| compound | symmetry | method | result |
|---|---|---|---|
| Ti2ZrS6 | C2/m | r2SCAN+rVV10 | E_exfol 19.9 meV/Å^2 |
| Pb3Bi2Se6 | R-3m | r2SCAN+rVV10 | E_exfol 18.4 meV/Å^2 |
| MgNH | P4/nmm | rev-vdW-DF2 | E_exfol 13.4 meV/Å^2 |
| Ge2AsP | Pnma | r2SCAN+D4 | E_exfol 14.4 meV/Å^2 |
| CaCl2O4 | Ccce | r2SCAN+rVV10 | E_exfol 21.5 meV/Å^2 |
| La2PI2 | P-3m1 | r2SCAN+rVV10 | E_exfol 13.3 meV/Å^2 |
| TaIn2Se2 | R3m | r2SCAN+rVV10 | E_exfol 43.7 meV/Å^2 |
| NdOBr | P4/nmm | r2SCAN+D4 | E_exfol 15.9 meV/Å^2; exfoliation energy excluding the vdW contribution 5.6 meV/Å^2 |